Computed values

| compound | space group | functional | atomization energy per atom [eV/atom] | experiment |
|---|---|---|---|---|
| delafossite AgAlO$_2$ | R$\bar{3}$m | AFQMC | 5.178 | - |
| rhombohedral AsCdGaS | R3m | AFQMC | 3.130 | - |
| rock-salt OSr | - | AFQMC | 5.220 | cohesive energy 5.2 eV per atom (atomization enthalpy at 298 K, from measured heats, thermochemical cycle) |
| AuAlS2 | C2/m | AFQMC | 4.180 | - |
| tetragonal Ca$_2$Cl$_2$FH | P$\bar{4}$m2 | AFQMC | 4.234 | - |
| GaSiGe2C3N | Pm | AFQMC | 5.470 | - |
| monoclinic AlF$_2$GaS$_2$ | Pm | AFQMC | 4.307 | - |